First-principles data

* CdI₂-structured ZnBr₂ homobilayer in antiparallel AbC AcB stacking, stacking listed bottom to top, anions in uppercase: r2SCAN+rVV10 (remark: rough, as the fitted sliding curve is poor) rigid-layer shear mode frequency 13.4 cm-1
* a bilayer of GaSe-type In2SSe (S-In-In-Se from the bottom) on GaSe-type In2SSe (Se-In-In-S from the bottom) in AbbA CbbC stacking, sites lettered from the bottom, anions in capitals: optB86b-vdW (remark: not checked against measurements) rigid-layer shear mode frequency 16.1 cm-1, rigid-layer breathing mode frequency 23.8 cm-1